{"compound": "interstitial H near the interface of SiO2 on Si(001)", "system": "0.4 Å into the amorphous SiO2 from interface 1, bonded to 1 O at charge +1, bonded to 1 Si at charge -1", "method": "DFT (r2SCAN)", "remark": "one site in one model; the same calculation in HSE06 missed its lab check", "thermodynamic charge-state transition energy (+1/-1) from the top of the silicon valence band [eV]": 0.51}